{"formula": "P2O5", "sg": "#15", "xc": "DFT (PBEsol)", "theoretical E_gap [eV]": 4.58, "expt.": "P2O5 (amorphous): optical gap 8.6 eV (UV absorption edge)"}
{"formula": "Sr2Si5N8", "sg": "#31", "case": "(112) face", "xc": "DFT (r2SCAN)", "remark": "may be polar", "E_surf [J/m²]": 2.07}
{"formula": "CdGa4ON4", "sg": "P63mc", "xc": "DFT (r2SCAN)", "V/N [Å3/atom]": 12.1}
{"formula": "YTiTaO6", "sg": "#149", "case": "(10-11) face", "xc": "DFT (r2SCAN)", "E_surf [J/m²]": 0.94}
{"formula": "ThScGe2", "sg": "#59", "xc": "DFT (r2SCAN)", "E_f [eV atom⁻¹]": -0.76}
{"formula": "NaCa3Gd4Ti3Ta4NbO28", "sg": "P1", "xc": "DFT (r2SCAN)", "maximum local magnetic moment [μ_B]": 6.86, "saturation magnetic polarisation Js [T]": 0.00, "energy gain of the FM state over the most stable alternative spin configuration [meV per magnetic atom]": -1}
{"formula": "MgZn2-type ZrRu2", "case": "(10-10) face", "xc": "DFT (r2SCAN)", "E_surf [J/m²]": 2.64}
{"formula": "3R-CuGaO2", "case": "(01-12) face", "xc": "DFT (r2SCAN)", "IP [eV]": 4.92}
{"formula": "Mg2Ni3O8", "sg": "#186", "case": "temperature: 300, bands: hse06, doping: 19", "xc": "r2SCAN's bands fitted to HSE06's (with spin-orbit coupling)", "signed HSE06+SOC energy gap of the underlying bands (negative = overlap) [eV]": 2.06}
{"formula": "KCuThS3", "sg": "#63", "xc": "DD-r2SCANH with spin-orbit coupling", "energy by which the lowest direct gap exceeds the band gap with the DD-r2SCANH functional [eV]": 0.04}
{"formula": "ScBr3", "sg": "#167", "xc": "DFT (PBEsol)", "shear modulus G [GPa]": 19, "elastic modulus (E) [GPa]": 44}
{"formula": "Cu2Ga2Te3Se", "sg": "#5", "xc": "r2SCAN+rVV10", "shear modulus G [GPa]": 29, "elastic modulus (E) [GPa]": 75}
{"formula": "ReGaSi", "sg": "#129", "xc": "hybrid DFT (HSE06)", "theoretical direct band gap [eV]": 1.29}
{"formula": "TaB2", "sg": "#166", "xc": "DFT (PBEsol)", "volumetric mass density [g/cm3]": 12.14, "electronic density of states at the Fermi level N(EF) [per eV per atom]": 0.23, "expt.": "TaB2 (hexagonal, P6/mmm): density 12.54 g/cm³ (theoretical density)"}
{"formula": "InSb3S6", "sg": "C2/m", "xc": "r2SCAN, of the electrons alone, at long wavelengths", "birefringence Δn": 0.827, "refraction index": 3.541}
{"formula": "Zr8Ta3SbO26", "sg": "#1", "xc": "DFT (r2SCAN)", "bulk modulus B [GPa]": 167}
{"formula": "Y2InH", "sg": "#129", "xc": "DFT (r2SCAN)", "E_f [eV atom⁻¹]": -0.58}
{"formula": "Sn2Ge", "sg": "#52", "xc": "DFT (r2SCAN)", "V/N [Å3/atom]": 32.5}
{"formula": "BaCdS2", "sg": "#166", "xc": "HSE06+D3", "net magnetization [μB per atom]": 0.00}
{"formula": "Ca3Rh5In", "sg": "#164", "case": "(10-10) face", "xc": "DFT (r2SCAN)", "electron work function [eV]": 3.52}
{"formula": "OsSi", "sg": "#216", "xc": "HSE06+D3", "net magnetization [μB per atom]": 0.00}
{"formula": "Cu2SiTe3", "sg": "#9", "case": "temperature: 300", "xc": "Boltzmann equation in PET-MAD, on a structure that the potential relaxed and DFT didn't", "directionally averaged lattice contribution to the thermal conductivity at 300 K (MLFF + BTE) [W/m·K]": 6.62, "κL along the highest-κL direction (BTE, MLIP, 300 K) [W/m·K]": 6.97, "LTC in the most thermally resistive direction at 300 K from the phonon Boltzmann equation with MLIP force constants [W/m·K]": 6.06, "lattice thermal conductivity anisotropy ratio κ_max/κ_min at 300 K (BTE, machine-learned potential)": 1.15, "κL,avg (300 K, isotopically pure, BTE, MLIP) [W/m·K]": 6.74, "phonon ⟨Γ/ω⟩ at 300 K (MLIP, BTE) [%]": 1.27}
{"formula": "RuVO4", "sg": "#14", "xc": "DFT (r2SCAN)", "volumetric mass density [g/cm3]": 5.95, "decomposition energy (negative if stable) [meV per atom]": -17, "crystal binding energy relative to isolated atoms [eV atom⁻¹]": 5.65, "electronic density of states at the Fermi level N(EF) [per eV per atom]": 0.22}
{"formula": "Zn2PtO4", "sg": "#74", "xc": "DFT (r2SCAN)", "shear modulus G [GPa]": 57, "elastic modulus (E) [GPa]": 153}